r²SCAN+rVV10 with HSE06 band edges predicts that a CuPN2(100)/hexagonal Si3N4(10-10) stack has a ΔEv (CuPN2 relative to Si3N4) of 1.25 eV and a ΔEc (CuPN2 relative to Si3N4) of -1.25 eV.